Computed values

When La3Co2Al3 (space group C2/m) is calculated with DFT-r2SCAN, the per-atom electron population of the occupied La(5d) states is 2.4, the mean energy of the filled lanthanum 5d states measured from the Fermi level is -2.14 eV, the per-atom electron population of the occupied La(4f) states is 0.2, the mean energy of the filled lanthanum 4f states measured from the Fermi level is -1.30 eV, the per-atom electron population of the occupied Co(3d) states is 8.0 and the mean energy of the filled cobalt 3d states measured from the Fermi level is -1.64 eV.
When C13H9CuN3O3S2 (space group P-1) is calculated with r2SCAN+rVV10, the per-atom electron population of the occupied Cu(3d) states is 9.3, the centroid of the occupied Cu 3d PDOS (E_VBM = 0) is -2.58 eV, the per-atom electron population of the occupied C(2p) states is 2.7, the centroid of the occupied C 2p PDOS (E_VBM = 0) is -5.17 eV, the per-atom electron population of the occupied O(2p) states is 4.9 and the centroid of the occupied O 2p PDOS (E_VBM = 0) is -3.45 eV.
When cubic Mg17Ga12 (space group I-43m) is calculated with DFT-r2SCAN, the per-atom electron population of the occupied Ga(4s) states is 1.4, the mean energy of the filled gallium 4s states measured from the Fermi level is -6.36 eV, the per-atom electron population of the occupied Ga(4p) states is 3.0 and the mean energy of the filled gallium 4p states measured from the Fermi level is -3.33 eV.
We ran DFT-r2SCAN on orthorhombic Gd3OsO7 (space group Amm2) and found that its per-atom electron population of the occupied O(2p) states is 4.9 and its centroid of the occupied O 2p PDOS (E_VBM = 0) is -3.30 eV.